compound & symmetry & system & method & result \\
\hline
Cs2Se2 & Immm & - & r2SCAN+rVV10 & atomic volume 47 Å³ per atom \\
L12 Pt$_3$Sn & #221 & - & the RPA on formation and cohesion (on r2SCAN's orbitals) & cohesive energy E$_{coh}$ from ACFDT-RPA 5.47 eV atom⁻¹ \\
ZrW2O8 & C2/c & - & hybrid DFT (HSE06) & minimum direct CB1–CB2 splitting near the CBM (HSE06, up to 5 eV) 0.18 eV \\
V$_5$Sb$_4$ & #87 & (110) slab, slab: large & DFT (r2SCAN) & energy of hydrogen adsorption with the regularized-restored SCAN (r²SCAN) functional 0.459 eV \\